PBEsol predicts that TiWAu in P3̄m1 has a bulk resistivity at room temperature of 49.7 μΩ-cm.
PBEsol gives TaNb₃C₂N₂ in P6̄m2 a bulk resistivity at room temperature of 32.0 μΩ-cm.
PBEsol predicts that GaZn₅ in P3̄m1 (remark: doubtful) has a bulk resistivity at room temperature of 6.6 μΩ-cm.
PBEsol predicts that TaZrSi in Fmmm (remark: doubtful: it relaxed to a cell whose proportions differ from the given one's by over 8%) has a bulk resistivity at room temperature of 26.9 μΩ-cm.
PBEsol gives ZrRhAl₅ in P4/mmm a bulk resistivity at room temperature of 11.8 μΩ-cm.
PBEsol predicts that Ru₂Rh in C2/c (on the lattice of Ru2Ni) has a bulk resistivity at room temperature of 7.3 μΩ-cm.
r²SCAN predicts that IrPt3 in Pm-3m (on the lattice of IrRh3) has a bulk resistivity at room temperature of 6.0 μΩ-cm.
r²SCAN predicts that MgZnGa in F4̄3m has a bulk resistivity at room temperature of 7.4 μΩ-cm.
PBEsol gives BaTi2N3 in Immm a bulk resistivity at room temperature of 45.0 μΩ-cm.
r²SCAN predicts that WV₃C₄ in P6̄m2 has a bulk resistivity at room temperature of 60.0 μΩ-cm.
PBEsol gives V₂RhC in R3̄m a bulk resistivity at room temperature of 22.4 μΩ-cm.
PBEsol predicts that NbWGe₂Si₂ in C2/m has a bulk resistivity at room temperature of 15.7 μΩ-cm.
PBEsol gives TaNbCN in R3m a bulk resistivity at room temperature of 21.1 μΩ-cm.
r²SCAN gives Ba₂Rh in P3̄m1 (on the lattice of Ba2Au) a bulk resistivity at room temperature of 74.9 μΩ-cm.
r²SCAN gives Mo₂GaC in P6̄m2 a bulk resistivity at room temperature of 30.3 μΩ-cm.
PBEsol gives Sr₂Au₂GeSi in P4mm a bulk resistivity at room temperature of 81.1 μΩ-cm.
r²SCAN gives YPd₂AlGa₂ in P3̄m1 (on the lattice of YPd2ZnGa2) a bulk resistivity at room temperature of 31.5 μΩ-cm.
r²SCAN gives TiAg₂Al₃ in Pm (on the lattice of TiCu2Al3) a bulk resistivity at room temperature of 11.9 μΩ-cm.
Experiment gives ZrB2 (P6/mmm) a resistivity of 9.2 μΩ cm (hexagonal). r²SCAN predicts that AlB2-type ZrB₂ has a bulk resistivity at room temperature of 5.2 μΩ-cm.
PBEsol predicts that SrScZn₂Ga₂ in P3̄m1 (on the lattice of SrYZn2Ga2) has a bulk resistivity at room temperature of 26.9 μΩ-cm.
r²SCAN predicts that Sc₂ZrSe₄ in Cmmm has a bulk resistivity at room temperature of 62.4 μΩ-cm.
PBEsol gives HfNb₂N₃ in P6̄m2 a bulk resistivity at room temperature of 29.7 μΩ-cm.
r²SCAN predicts that Nb₂MoRu in Fm3̄m has a bulk resistivity at room temperature of 11.4 μΩ-cm.
r²SCAN gives ZrNbMo in P3m1 a bulk resistivity at room temperature of 23.7 μΩ-cm.
PBEsol gives Ta₂W₃Ni in R3̄m (remark: doubtful) a bulk resistivity at room temperature of 72.8 μΩ-cm.
PBEsol gives HfW₂N₃ in R32 a bulk resistivity at room temperature of 35.5 μΩ-cm.
PBEsol gives V₃Cu₂ in I4/mmm a bulk resistivity at room temperature of 30.3 μΩ-cm.
PBEsol predicts that Cu₃Al in Pmm2 has a bulk resistivity at room temperature of 4.5 μΩ-cm.
PBEsol predicts that Ti₃W₅ in Cmmm has a bulk resistivity at room temperature of 17.5 μΩ-cm.
PBEsol predicts that HfTaAl in Ima2 (on the lattice of HfTaGa) has a bulk resistivity at room temperature of 49.7 μΩ-cm.
Experimentally, Ta2N (phase not stated) has a resistivity of 263 μΩ cm (293 K). r²SCAN gives Ta₂N in P3̄1m a bulk resistivity at room temperature of 29.8 μΩ-cm.
PBEsol predicts that IrCu₃ in Pmm2 has a bulk resistivity at room temperature of 11.9 μΩ-cm.